Calculated properties

Calculations on the W-H pair (W(Hf)–H(i)) in m-HfO2 (total magnetic moment 1 μB for q = +2 and 2 μB for q = +1, metastable configuration at q = +1) with DD-r²SCAN + one-dimensional multiphonon theory with HSE06 coupling (remark: the pair isn't bound at some charges; from an extrapolated curve; other routes probably dominate; such values missed their lab check badly, and real capture can be far faster) yield an electron trapping cross-section at room temperature, direct multiphonon mechanism, trap charge +2 before capture of 1.2e-21 cm².